Computed values

Q: What does r²SCAN give for ZrTiTa2Ge2 in Cmcm?
A: The avg. distance from Zr to its 5 NNs is 2.764 Å.